DFT results

intermetallic Ni8AgAu in P2/m, monoclinic by GGA-PBEsol -> mixing enthalpy with respect to R-3m Ni4Ag and R-3m Ni4Au -6.882 meV per atom, Poisson's ratio (Hill) 0.331, vL (polycrystal) 5.276 km/s, speed of sound (shear waves, polycrystal) 2.653 km/s, Debye temperature ΘD from the average sound velocity 388.1 K